DFT results

When an Au (111)/MgF₂ (100) stack is calculated with r2SCAN+rVV10, the closest atomic contact across the interface is 2.85 angstrom and the interface dipole potential is -0.0282 eV.
When CsK₃Ge₉ (cesium potassium germanide) (space group I4mm, tetragonal) is calculated with r2SCANh, the theoretical VBM–CBM gap is 1.9 eV.
When the (01-11) surface of CsK2YNb2O8 (space group P3m1) is calculated with r²SCAN (remark: may be polar), the surface formation energy is 0.5 J/m2.
When a Pd₃Te₂ (110) contact to rhombohedral MoS₂ (0001) is calculated with r2SCAN+rVV10 with HSE06 band edges (remark: this method failed a lab check: a barrier's change between two metals on one substrate), the Ec − EF at the interface is 0.487 eV and the EF − Ev at the interface is 0.924 eV.